{"formula": "rhombohedral PbHgSeTe", "sg": "R3m", "case": "under an applied pressure of 1 GPa", "xc": "PBEsol", "cell volume per atom [Å³ per atom]": 27.2}
{"formula": "orthorhombic H2Mg2SiO5", "sg": "Imm2", "case": "biaxially strained by -1% in the (001) plane", "xc": "r2SCAN", "lattice parameter along the a axis [angstrom]": 8.385, "b-axis lattice constant [angstrom]": 10.62, "c-axis length [angstrom]": 5.113, "volumetric mass density [g/cm3]": 2.315, "average nearest-neighbor distance [angstrom]": 1.457, "shortest Si nearest-neighbour distance [angstrom]": 1.619}